First-principles data

With r²SCAN, we obtain for YCuSi in P-6m2 (element: Cu) an Eb of the most loosely bound Cu atom of 1.58 eV, a partial atomic volume of the most easily extracted copper atom of 3.7 Å³ and a change in total magnetic moment of the cell on removing one Cu atom of 0.00 μ_B.